DFT results

GGA-PBEsol gives cubic RbCdF3 (Pm-3m) (+0.75% shear strain between [001] and [110]) an average distance from each atom to its closest neighbor of 2.392 Å, a distance from rubidium to the closest atom in its first coordination shell of 3.118 Å and a maximum distance from Rb to its first-shell neighbors of 3.135 Å.

PBE+D3(BJ) predicts that Cl4Zr (P2/c, #13) (+2.25% shear strain between [010] and [001]) has an average distance from each atom to its closest neighbor of 2.395 Å, a distance from zirconium to the closest atom in its first coordination shell of 2.325 Å and a maximum distance from Zr to its first-shell neighbors of 2.686 Å.

r²SCAN predicts that CdPtSeTe (P4/mmm, #123) (on the lattice of PtGeSeTe) has an average distance from each atom to its closest neighbor of 2.761 Å and an average distance from the Cd site to its 6 nearest neighbors of 2.773 Å.

GGA-PBEsol gives Mn2FeNi3 (Pmmm) (+2.25% shear strain between [010] and [100]) an average distance from each atom to its closest neighbor of 2.464 Å, a distance from iron to the closest atom in its first coordination shell of 2.450 Å and a maximum distance from Fe to its first-shell neighbors of 2.628 Å.

GGA-PBEsol predicts that an atomically thin sheet of Sb3ScSe4Te2 has an average distance from each atom to its closest neighbor of 2.779 Å, a thickness between the outermost atoms of 6.956 Å, an a-axis length of 4.035 Å, a lattice parameter b of 7.068 Å and an average distance from the Sc site to its 6 nearest neighbors of 2.829 Å.

GGA-PBEsol gives an atomically thin sheet of Hf3Se8V (-1.6% biaxial strain in its plane) (remark: doubtful) an average distance from each atom to its closest neighbor of 2.562 Å, a thickness between the outermost atoms of 3.312 Å, a distance from vanadium to the closest atom in its first coordination shell of 2.515 Å and a maximum distance from V to its first-shell neighbors of 2.515 Å.

GGA-PBE gives ordered Hf0.5Zr0.25Ti0.25O2 (P2, #3) (+1.6% uniaxial strain along [001], other dimensions held) an average distance from each atom to its closest neighbor of 2.026 Å, a distance from oxygen to the closest atom in its first coordination shell of 1.979 Å and a maximum distance from O to its first-shell neighbors of 2.188 Å.

GGA-PBEsol predicts that hcp Cu (P63/mmc) (+2% biaxial strain in the (0001) plane, other dimensions held) has an average distance from each atom to its closest neighbor of 2.549 Å, a distance from copper to the closest atom in its first coordination shell of 2.549 Å and a maximum distance from Cu to its first-shell neighbors of 2.564 Å.

GGA-PBEsol gives cubic BaO3Sn (Pm-3m, #221) (+1.5% uniaxial strain along [110], other dimensions held) an average distance from each atom to its closest neighbor of 2.239 Å, a distance from oxygen to the closest atom in its first coordination shell of 2.062 Å and a maximum distance from O to its first-shell neighbors of 2.077 Å.

PBE+D3(BJ) predicts that InS (P63/mmc) (on the lattice of InSe) has an average distance from each atom to its closest neighbor of 2.578 Å and an average distance from the S site to its 3 nearest neighbors of 2.578 Å.

GGA-PBEsol predicts that a sheet of CrPSe4 (+3% biaxial strain in its plane) has an average distance from each atom to its closest neighbor of 2.279 Å, a thickness between the outermost atoms of 3.673 Å, a distance from phosphorus to the closest atom in its first coordination shell of 2.203 Å and a maximum distance from P to its first-shell neighbors of 2.305 Å.

GGA-PBEsol predicts that C2TaV (P4/mmm, #123) has an average distance from each atom to its closest neighbor of 2.148 Å, an a-axis length of 3.050 Å, a lattice constant c of 4.296 Å and an average distance from the V site to its 6 nearest neighbors of 2.154 Å.

GGA-PBE gives ordered CdScIn0.5Ga0.5O4 (C2/m, #12) (-3% biaxial strain in the (010) plane, other dimensions held) an average distance from each atom to its closest neighbor of 2.068 Å, a distance from oxygen to the closest atom in its first coordination shell of 2.012 Å and a maximum distance from O to its first-shell neighbors of 2.172 Å.

GGA-PBEsol predicts that BiCl6Cs2In (P4/mmm, #123) (+1.5% shear strain between [110] and [001]) has an average distance from each atom to its closest neighbor of 2.928 Å, a distance from chlorine to the closest atom in its first coordination shell of 2.709 Å and a maximum distance from Cl to its first-shell neighbors of 2.819 Å.

GGA-PBE predicts that In3Al2P2Sb3 (Imm2) (on the lattice of In3Al2As2Sb3) has an average distance from each atom to its closest neighbor of 2.675 Å and an average distance from the P site to its 4 nearest neighbors of 2.593 Å.

GGA-PBEsol predicts that CaO9Pb2Zr3 (P4mm, #99) (on the lattice of CaPb2Ti3O9) has an average distance from each atom to its closest neighbor of 2.046 Å and an average distance from the Zr site to its 5 nearest neighbors of 1.967 Å.

GGA-PBEsol predicts that CdLu (Pm-3m, #221) (on the lattice of SmCd) has an average distance from each atom to its closest neighbor of 3.302 Å and an average distance from the Lu site to its 8 nearest neighbors of 3.302 Å.

GGA-PBEsol gives Ba3Zr2O7 (I4/mmm) (+3% shear strain between [110] and [001]) an average distance from each atom to its closest neighbor of 2.255 Å, a distance from oxygen to the closest atom in its first coordination shell of 2.086 Å and a maximum distance from O to its first-shell neighbors of 2.119 Å.

GGA-PBEsol predicts that Hf3N8Si3 (R3, #146) (+1.5% uniaxial strain along [1-100], other dimensions held) has an average distance from each atom to its closest neighbor of 1.805 Å, a distance from hafnium to the closest atom in its first coordination shell of 1.961 Å and a maximum distance from Hf to its first-shell neighbors of 2.202 Å.

GGA-PBE gives CHfNV (P4/mmm, #123) (on the lattice of TiHfCN) an average distance from each atom to its closest neighbor of 2.205 Å and an average distance from the V site to its 6 nearest neighbors of 2.235 Å.

PBE+D3(BJ) predicts that ordered SnS1.5Se0.5 (P3m1, #156) (+1% biaxial strain in the (0001) plane, other dimensions held) has an average distance from each atom to its closest neighbor of 2.623 Å, a distance from tin to the closest atom in its first coordination shell of 2.603 Å and a maximum distance from Sn to its first-shell neighbors of 2.699 Å.

GGA-PBEsol predicts that ordered Ca0.5Sr0.5TiO3 (P4/mmm, #123) (on the lattice of CaSrHf2O6) has an average distance from each atom to its closest neighbor of 2.198 Å and an average distance from the Ti site to its 6 nearest neighbors of 2.039 Å.

GGA-PBE predicts that FeMn7Ni8 (Fmmm, #69) (+1% uniaxial strain along [100], other dimensions held) has an average distance from each atom to its closest neighbor of 2.518 Å, a distance from nickel to the closest atom in its first coordination shell of 2.508 Å and a maximum distance from Ni to its first-shell neighbors of 3.090 Å.

GGA-PBEsol gives CrN4Nb2Ta (R-3m, #166) (on the lattice of TiTaNb2N4) an average distance from each atom to its closest neighbor of 2.151 Å and an average distance from the Cr site to its 6 nearest neighbors of 2.090 Å.